DFT results

1. monoclinic Hg4Te2SSe (#8): r2SCAN average volume per atom 31.6 Å^3/atom